Formula; Symmetry; Case; Method; Remark; Result
BaAlGeH; P3m1; -; r2SCAN meta-GGA; -; "longitudinal e_max 0.28 C/m²; maximum d33 over all directions 3.0 pC/N; highest shear-mode piezoelectric charge coefficient 3.7 pC/N; hydrostatic charge coefficient dh (absolute value) 5.7 pC/N; largest longitudinal open-circuit electric field per unit uniaxial stress 18.8 mV m/N; maximum k_t² 0.7 %"
monoclinic Ca2N2F; C2/c, #15; free holes; HSE06 with spin–orbit coupling; -; "Seebeck coefficient (1e+18 cm⁻³ doping, 900 K) 2 uV/K; Seebeck coefficient (1e+19 cm⁻³ doping, 900 K) 2 uV/K; Seebeck coefficient (1e+20 cm⁻³ doping, 900 K) 1 uV/K; Seebeck coefficient (1e+21 cm⁻³ doping, 900 K) -1 uV/K"
trigonal nickel manganese selenide (NiMnSe2); P-3m1, #164; -; r2SCAN meta-GGA; -; "1D u_rms(Ni) at 298 K 0.095 Å; 1D u_rms(Mn) at 298 K 0.104 Å; 1D u_rms(Se) at 298 K 0.087 Å"
monoclinic gold tin phosphide (Au3SnP7); P21/m, #11; -; r2SCAN with spin–orbit coupling; The undoped crystal's own electrons and holes change the coefficient by 10 μV/K or more up to 10¹⁹ per cm³ at 300 K, up to 10²⁰ at 600 K and up to 10²⁰ at 900 K, and the second set's often at heavier doping and lower temperature too. Those values, of which some even have their sign reversed, hang on the gap, and on giving electrons and holes the same relaxation time. r2SCAN usually makes a gap too narrow. HSE06 gives these bands a gap of 0.47 eV; "Seebeck coefficient S (undoped, DOS scattering, 300 K) -153 uV/K; Seebeck coefficient S (undoped, DOS scattering, 600 K) -119 uV/K; Seebeck coefficient S (undoped, DOS scattering, 900 K) -85 uV/K"
Nb2Co2InSb; I-42d; -; HSE06 with spin–orbit coupling; -; "Seebeck coefficient S (undoped, DOS scattering, 600 K) 620 uV/K; Seebeck coefficient S (undoped, DOS scattering, 900 K) 385 uV/K"
tetragonal intermetallic Rh2ZrIn; I4/mmm, #139; -; r2SCAN meta-GGA; -; "electrical resistivity along the a axis at 300 K 59 micro-ohm cm; resistivity parallel to c at 300 K 5.6 micro-ohm cm"
huntite-type cerium scandium borate; -; -; r2SCAN+U and HSE06; -; static dielectric constant ε0 15.3
tetradymite-type Hf2PTe2; -; -; PBEsol with spin–orbit coupling; -; "Drude plasma frequency in the a direction 4.3 eV; ωp (E ∥ c) 2.3 eV"